Simulation summary

We ran r2SCAN on AlCu<sub>4</sub>Ga<sub>3</sub>Se<sub>8</sub> (P1, no. 1) and found that its nearest neighbours (Cu–Se) is 2.40 Å, its nearest neighbours (Al–Se) is 2.41 Å and its nearest neighbours (Ga–Se) is 2.43 Å.